Simulation summary

| Formula | Symmetry | Case | Functional | Result |
|---|---|---|---|---|
| MnCoP6 | C2/m, monoclinic | neutral vacant Mn site, relative to the pure elements, supercell of 32 atoms | r2SCAN+rVV10 | energy of formation 3.87 eV |
| MnPd3Ga2 | P4/mmm | - | HSE | D(E) averaged from about 0.2 eV below to about 0.2 eV above EF 0.320 states/eV per atom; DOS spin polarization near EF -11.66 %; largest local magnetic moment (spin contribution) 4.436 μ_B |
| Pt3GaO8 | R-3m | - | GAM | D(E) averaged from about 0.4 eV below to about 0.4 eV above EF 0.615 states/eV per atom |
| V5Se4 | I4/m, tetragonal | - | PBEsol+DMFT | long-time d-shell moment in the paramagnet (maximum over sites) 0.379 μ_B; maximum equal-time d-shell moment 1.938 μ_B; quasiparticle mass renormalization 1.419 |